First-principles data

A neutral La vacancy in CaLaCuSSe2 in Cmcm (36-atom cell, from the pure elements) was studied in DFT-r2SCAN, where its formation energy equals 7.8 eV.